Computed values

## FeMg13 (space group C2/m, #12)
r2SCAN results
3d orbital population per Fe atom (occupied states): 7.0
Fe 3d-band center vs. EF (occupied states): -2.43 eV

## Sn2Au7Cs4 (space group R-3m, #166)
r2SCAN results
enthalpy of formation: -0.4 eV atom⁻¹

## Nb5C2 (space group C2/c, #15)
r2SCAN results
unscreened intraband plasma energy: 2.63 eV
lowest principal unscreened plasma frequency: 2.39 eV
ħω of the lowest plasmon: 21.39 eV
solar absorptance of an opaque sample: 42 %
visible transmittance T_vis at a film thickness of 10 nm: 21 %
hyperbolic window width: 0.00 eV

## C14H12N2O10Zn (space group P2_1/c, #14)
r²SCAN+rVV10 results
energy above hull (E_hull): 174 meV per atom
cohesive energy of the solid: 5.12 eV atom⁻¹
mass density: 2.01 g/cm^3